DFT results

## (101) surface of α-cristobalite SiO2 with 4.9 Q³ silanols/nm², band of the bend of OH bonded to Si (the highest in wavenumber of 3 such; one mode per cell) at the reacting site after the step Hf-O-H* + ZnEt2 → Hf-O-ZnEt* + C2H6 (earlier: HfCl4 binds at O-H and loses Cl as HCl, then H2O replaces the grafted group's Cl with OH, releasing HCl (three times)), slab model with a cell area of 1.6 nm²
r2SCAN+rVV10 results
remark: the product may have lower forms
proportion of the band due to the named motion: 80 %

## amorphous InGaZnO4 with 6.9 OH per nm², band of the rock of CH3 bonded to C (mixed with the C-C stretch of CH3 bonded to C; the lower in wavenumber of 2 such; one mode per cell) at the reacting site before the step O-SiH2(NEt2)* + H2O → O-SiH2(OH)* + HNEt2 (earlier: SiH2(NEt2)2 binds at O-H and loses NEt2 as HNEt2), 1.2 nm² cell
r2SCAN+rVV10 results
remark: one small patch, and a learned potential made the glass
proportion of the band due to the named motion: 53 %

## hydroxylated alpha-Al2O3 (0001) carrying 15.3 × 10¹⁴ bridging OH/cm², band of the Mo-Cl stretch of Cl bonded to Mo (mixed with the skeletal bend at Mo bonded to three Cl and two O; the higher in wavenumber of 2 such; 2 modes per cell) at the reacting site after the step O-MoCl4* + H2O → O-MoCl3(OH)* + HCl (earlier: MoCl5 binds at O-H and loses Cl as HCl), slab model with a cell area of 1.4 nm²
r2SCAN+rVV10 results
remark: the product may have lower forms; less sure, as it couples to atoms that were held
proportion of the band due to the named motion: 61 %